[hybrid DFT (HSE06)] PdSnSe in P213: calculated band gap with SOC = 0.00 eV
[DFT (r2SCAN)] La2Rh4Sb3Te in P-4m2, tetragonal: calculated band gap with SOC = 0.00 eV